Simulation summary

At the PET-OMat-S (machine-learned potential) level, Cu₂NiLa [R3m] (remark: without LO-TO splitting) shows a top zone-centre optical mode of 234 1/cm. At the DFT (PBEsol) level, Sn₂Au [Pnnm] (under biaxial strain of +1.5% in the (010) plane) (remark: without LO-TO splitting) shows a top zone-centre optical mode of 168 1/cm.